Compound; Space group; System; Functional; Remark; Result
bond-breaking step CH₃OH* → CH₂OH* + H* on fluorine-precovered iridium (111), 3.9 F nm⁻²; -; supercell area of 1.03 nm²; harmonic transition-state theory on RPBE//rev-vdW-DF2; any barrier to entering the layer is left out; log10 of the reaction probability per collision from the gas (300 °C, if the layer doesn't block it) -6.9
an O vacancy near the interface of amorphous Al2O3 on amorphous InGaZn4O7; -; 3.0 Å into the amorphous Al2O3 from interface 1, at a site bonded to 3 Al, Fermi level at the VBM of amorphous InGaZn4O7, against O2 molecules; HISS; "one site in one model; includes a wider rearrangement of the stack; not converged with the cell's size; not checked against measurements"; formation energy (charge +1) 4.07 eV
amorphous InGaZnO4; -; "O atom (neighbours Zn at 2.00 Å (which has 4 O), In at 2.10 Å (5 O), Ga at 2.16 Å (5 O), In at 2.19 Å (5 O); 2.13 Å from the defect) at an O vacancy holding one H (charge +1; as H on metal; the missing O was bonded to 1 In, 2 Ga and 1 Zn; nearest metals Ga at 1.8 Å, Zn at 2.1 Å, In at 2.3 Å, Ga at 2.3 Å and Ga at 3.4 Å)"; HSE06 ΔSCF on r²SCAN geometries; "not checked against measurements; a learned potential made the glass; without the cell's charged background, about 0.2 eV higher per unit of positive charge"; core-level O 1s binding-energy shift (relative to its element's mean in the defect-free film) 0.59 eV
the gas-phase ion-pair formation e⁻ + HfCl4(PH3) → HfCl3(PH3)⁺ + Cl⁻ + e⁻; -; -; ωB97M-V//ωB97X-D3(BJ); not checked against measurements; thermochemical threshold energy at 0 K 7.64 eV
W-doped polar orthorhombic (Pca2_1) Hf₀.₅Zr₀.₅O₂ with W on 12.5% of the cation sites and compensating vacancies on 6.25% of the cation sites; -; zero external stress, random alloy modelled by one Zr₁₄Hf₁₂W₄O₆₄ SQS; r²SCAN+rVV10; the polar phase is strongly distorted; "density 7.825 g/cm³; effective polar phonon frequency 290 cm-1"
reaction MoHCp(CO)3* + O* → MoHCp(CO)2* + CO2* on Mo(110); -; -; harmonic transition-state theory on rev-vdW-DF2; "this method missed its lab check on barriers; only an estimate, as no saddle converged"; "log10 of the forward rate constant in s⁻¹ (200 °C, per site at unit coverages) -4.8; log10 of the forward rate constant in s⁻¹ (300 °C, per site at unit coverages) -1.7; log10 of the forward rate constant in s⁻¹ (400 °C, per site at unit coverages) 0.6; log10 of the backward rate constant in s⁻¹ (300 °C, per site at unit coverages) 6.2"
B2 LuMg; Pm-3m; r2SCAN structure; HSE06 + Boltzmann transport with a constant relaxation time; "the same calculation in r2SCAN missed its lab check on Hall coefficients for a constant mean free path; the mean Hall coefficient's sign depends on the scattering that is assumed"; ordinary weak-field Hall coefficient at 295 K (negative if electron-like) -0.721 ×10⁻¹⁰ m³/C
amorphous SiO2 with 4.1 OH per nm²; -; "reaction O-[C3H9Si]* + MoO2Br2 → O-MoO2Br* + [C3H9Si]Br at a full inhibitor layer of (dimethylamino)trimethylsilane (bound by SiMe3(NMe2) + H* → SiC3H9* + C2H7N; 2.8 per nm²), less one molecule per cell,, 1.45 nm² cell, gas at 10 Pa"; transition-state theory on ωB97M-V//r²SCAN+rVV10; "not checked against measurements; one patch of a glass that a learned potential made; the slab has a lower form; with estimated vibrations"; log10 of the rate constant of the reaction from the adsorbed state in s⁻¹ (400 °C) 2.1
organosilicate glass (SiCOH) with 25% of its bridges as Si-CH₂-Si (Si₃₂C₁₆O₄₈H₃₂ model); -; one H2O molecule; PBE0-D3(BJ) on r²SCAN+rVV10 geometries; "not checked against measurements; the glass is a bond-switching model"; "barrier to permeation (highest point of the easiest path through the glass, relative to the free gas, median over 5 cells) 0.08 eV; barrier to diffusion (highest point of the easiest path through the glass, relative to the lowest site, median over 5 cells) 0.55 eV"
the reaction CH3CO* + O* → CH2CO* + OH* on Co(0001); -; -; rev-vdW-DF2; -; "C-H distance in the transition state (breaking bond) 1.52 Å; H-O distance in the transition state (forming bond) 1.17 Å; magnitude of the transition state's imaginary frequency (rigid slab) 1272 cm-1; net Bader charge on the adsorbate in the transition state -1.40 e; zero-point correction to the forward barrier -0.16 eV"
clean, stepped (001) surface of silicon (2×1, SB steps, rebonded edge); -; reaction SiH3Cl(g) → SiH2Cl* + H* (dissociative adsorption) at two neighbouring rebonded atoms at a step's foot (bare Si and bare Si), 4.73 nm² supercell; transition-state theory on r²SCAN+rVV10; "this method missed its lab check on barriers; the steps were kept buckled, though a level form with spins is lower in some methods"; "log10 of the rate of crossing the barrier in s⁻¹ (from the gas at 1 Torr, per free site, 400 °C) 4.3; log10 of the rate of crossing the barrier in s⁻¹ (from the gas at 1 Torr, per free site, 600 °C) 3.8; log10 of the rate of crossing the barrier in s⁻¹ (from the gas at 1 Torr, per free site, 800 °C) 3.6; log10 of the rate of crossing the barrier in s⁻¹ (from the gas at 1 Torr, per free site, 1000 °C) 3.4; log10 of the rate constant of crossing the barrier in s⁻¹ (from the adsorbed state, 400 °C) 11.0; log10 of the rate constant of crossing the barrier in s⁻¹ (from the adsorbed state, 600 °C) 11.2"
O interstitial at the asymmetric Σ27 (1 -4 1)/(-11 -4 5) grain boundary in fcc Rh (35.4° misorientation); -; MLIP stability rank 46/146 (rank 1 most stable), solute coverage 1.09 atoms/nm²; RPBE; not checked against measurements; segregation energy from its most stable site in bulk Rh (negative if bound) -1.13 eV
clean (100) surface of TiN; -; "surface N atom (bonded to 5 Ti, and to Al of the adsorbate; 0.1 Å above the adsorbate-free surface's top heavy atom) beside intact adsorbed AlMe2(OiPr), adsorption density 0.86 nm⁻²"; r²SCAN ΔSCF on r²SCAN+rVV10 geometries; its lab check passed, but had no case like this; "core-level N 1s binding energy (from the Fermi level, calibrated to one measured line) 397.15 eV; core-level N 1s binding-energy shift (relative to the substrate's own line) -0.07 eV; initial-state part of the N 1s shift (relative to the substrate's own line) -0.20 eV; final-state (screening) part of the N 1s shift (relative to the substrate's own line) 0.13 eV"
zinc blende Ga₀.₇₅Sc₀.₂₅N doped with 16.7% Al on the cation sites; -; zero external stress, random alloy modelled by one Ga₂₈Sc₁₂Al₈N₄₈ SQS; r²SCAN+rVV10; -; "mean Bader charge of Ga 1.62 e; mean Bader charge of Sc 1.88 e; mean Bader charge of Al 2.49 e; mean Bader charge of N -1.83 e"
fragmentation of AgBr into silver and bromine atoms in the vapor phase; -; -; B2GP-PLYP-D3(BJ)//ωB97X-D3(BJ); "not checked against measurements; includes a large, rough spin-orbit shift"; bond dissociation energy at 0 K 2.74 eV
gaseous Hf(vinyl)Cl3; -; name: trichloro(vinyl)hafnium; binary-encounter-Bethe (BEB) theory on Hartree-Fock orbitals with an ωB97M-V threshold; "not checked against measurements; Hartree-Fock's electronic state may differ from DFT's"; "peak total electron-impact ionization cross section 17.0 Å²; electron energy at the peak of the ionization cross section 72 eV"